Computed values

r2SCAN+rVV10 gives the reaction O-H* + Si2H6 → O-SiH3* + SiH4 (first ligand exchange) on silanol-terminated SiO<sub>2</sub>(101) in the α-cristobalite structure, α<sub>OH</sub> = 4.9 OH/nm² (single silanols only) (lateral cell area of 1.63 nm²) (remark: not checked against measurements) a ΔE<sub>ads</sub> before reaction (negative if bound) of -0.34 eV, a reaction energy from separated reactants to separated products of -1.01 eV, a reaction energy excluding product desorption (separated reactants to adsorbed products) of -1.24 eV and an energy needed to release the adsorbed product into the gas phase of 0.23 eV.

RPBE//r2SCAN+rVV10 gives the etch step F2(g) → F (on a further Ge) + F (on its neighbour Ge and a further Ge), with the surface's Ge-Ge parted (the first reaction of F2 near the Si-Ge back bond of (*Ge)2SiF2; once the site has reacted with 1 F2) on Si<sub>0.5</sub>Ge<sub>0.5</sub>(100)-(2×1) slab with every dimer atom bonded to a single F (at a site where one Ge atom starts bonded to Si at 2.37, Ge at 2.43, Ge at 2.44, Ge at 2.44 Å, 1.22 nm² cell) (remark: not checked against measurements; one random arrangement of the alloy) an adsorption energy of the reactant in the initial state, negative when bound of 0.19 eV and an energy change from the separated reactants to the product of -3.79 eV.

RPBE//r2SCAN+rVV10 gives the ligand transfer O* + COCl2 → O-COCl* + Cl*, which hands Cl to a top Hf atom (originally bonded to 5 O) on uncovered amorphous HfO<sub>2</sub> surface (A = 1.19 nm² per surface cell) (remark: not checked against measurements; one patch of a glass that a learned potential made) an adsorption energy of the reactant in the initial state, negative when bound of 0.01 eV, an energy change from the separated reactants to the product of -1.96 eV and a minimum ΔE<sub>rxn</sub> over the sites sampled (separated reactants → product) of -2.35 eV.

HSE06-D3(BJ)//r2SCAN+rVV10 with a CCSD(T) cluster correction gives the reaction B2H6(g) → BH3* + BH3(g) (dissociative adsorption) at the two atoms of one dimer (bare Si and bare Si) on otherwise Cl-covered Si(001)-2×1 (2.36 nm² cell) (remark: not checked against measurements) a ΔE<sub>ads</sub> before reaction (negative if bound) of -0.40 eV and a reaction energy from separated reactants to separated products of -0.16 eV.

rev-vdW-DF2//r2SCAN+rVV10 predicts that the reaction WF6 → WF5* + F* (dissociative adsorption) on clean wurtzite ZnO(10-10) surface (lateral cell area of 1.34 nm²) (remark: not checked against measurements) has a ΔE<sub>ads</sub> before reaction (negative if bound) of -1.55 eV and an energy change on going from the separated reactants to the product of -1.51 eV.

rev-vdW-DF2//r2SCAN+rVV10 gives the etch step (*Ge)GeCl3 + HCl(g) → *GeH + GeCl4(g) (HCl breaking the last Ge-Ge back bond; once the site has reacted with 2 HCl) on (111) surface of germanium with one Cl atop every top-layer Ge atom (A = 1.25 nm² per surface cell) (remark: not checked against measurements; includes the strain of a crowded layer) an adsorption energy of the reactant in the initial state, negative when bound of -0.15 eV.

HSE06-D3(BJ)//r2SCAN+rVV10 predicts that the reaction O-H* + ZrCp(NMe2)3 → O-Zr(NMe2)3* + CpH (first ligand exchange) on hydroxylated monoclinic-phase ZrO<sub>2</sub> (-111), bridging OH site density 4.5 per nm² (lateral cell area of 1.33 nm²) (remark: not checked against measurements; a more strongly bound state lies off this path) has a ΔE<sub>ads</sub> before reaction (negative if bound) of -1.61 eV.